{"formula": "LaCu2Sn3", "sg": "P6/mmm", "xc": "PBEsol", "G_VRH [GPa]": 9.13, "Hill-averaged Young's modulus [GPa]": 26.32, "elastic stiffness constant C11 [GPa]": 91.46, "elastic stiffness constant C12 [GPa]": 66.65, "elastic stiffness constant C13 [GPa]": 54.86, "elastic stiffness constant C33 [GPa]": 138.2}